crystal  theory  barrier to electron capture [eV]
Ba in a 4 nm thick Ga23In13N36 layer  HSE06 configuration-coordinate curves, with band edges from PBE+U shifted to HSE06  0.0953